Calculated properties

[LAK on r²SCAN geometries] underdense amorphous InGaZnO4 of density 5.53 g/cm³, Ga atom (bonded to 4 O; 2.54 Å from the defect) at interstitial H (charge -1; as H on metal; nearest metals Ga at 1.5 Å, Ga at 2.5 Å, Ga at 2.6 Å, Zn at 3.2 Å and Ga at 3.4 Å) (remark: such values missed their lab check; a learned potential made the glass; usually not the lowest form at this charge; includes a lasting rearrangement of the glass; the sign means little, as η is near 1): NQCC C_Q for Ga-71 = -19.4 MHz
[transition-state theory on r²SCAN+rVV10] densified a-SiO2, reaction Si-O + HF → Si-F + H-O of one molecule with one Si-O bond, at one 1.63 Å bond picked as typical, with the attacked Si bonded to 4 O, and the leaving O to 2 Si at an angle of 131° to the bond (remark: not checked against measurements; the glass is a bond-switching model; the highest of 2 saddles; no tunnelling or back reaction): base-10 logarithm of the ZPE-inclusive rate prefactor in s⁻¹ at 900 °C = 12.6
[LDA] Y-doped tetragonal (P42/nmc) ZrO2 with Y on 6.25% of cation sites and compensating vacancies on 1.56% of O sites, clamped to the polar phase's (111) plane at +3% biaxial strain, in its own lowest orientation, one quasi-random Zr30Y2O63 cell (remark: not checked against measurements; the tetragonal cell is distorted, and is tetragonal only on average): average high-frequency dielectric constant ε∞ = 5.37
[scalar-relativistic ωB97M-V] oxygen–selenium neutral-atom pair in isolation, lowest electronic state found, classical scattering by the repulsive part of the potential, by centre-of-mass energy (remark: not checked against measurements): elastic momentum-transfer cross section Qm at 100 eV = 2.50 Å², elastic momentum-transfer cross section Qm at 300 eV = 1.50 Å², elastic momentum-transfer cross section Qm at 1000 eV = 0.701 Å², elastic momentum-transfer cross section Qm at 3000 eV = 0.313 Å²
[PBEsol] hexagonal cobalt (No. 194), under a constant hydrostatic pressure of 8 GPa, in tension along [2-1-10], other stresses relaxed, stress and strain counted from the hydrostatic state: H(ε = 10%) − H(ε = 0) in tension = 65.2 meV/atom
[r2SCAN] Zn solute at the Σ7(21-30)[0001] STGB in hcp Ru, one solute atom per 0.61 nm² (remark: only its sign was checked against measurements; the host has moments that may be an artifact): change in Griffith work of interfacial separation per solute atom (Rice-Wang, negative if embrittling), solute at the energetically preferred site on either fracture surface = -0.88 eV, work of separation with solute minus that without, per area (solute at the most stable site of either fracture surface) = -0.23 J m-2
[HSE06 on r²SCAN+rVV10 geometries] Ruddlesden-Popper Ba2ZrO4, stress-free (remark: not checked against measurements): energy relative to 1 perovskite BaZrO3 + 1 rock-salt BaO = -175.0 meV per formula unit
[r²SCAN+rVV10] wurtzite Al0.75Sc0.25N with Si on 8.33% of the cation sites and C on 8.33% of the anion sites, stress-free, one quasi-random Al32Sc12Si4C4N44 cell: mean net Bader charge of Al = 2.49 e, mean net Bader charge of Si = 3.03 e, mean net Bader charge of Sc = 1.89 e, mean net Bader charge of N = -2.33 e, mean net Bader charge of C = -2.99 e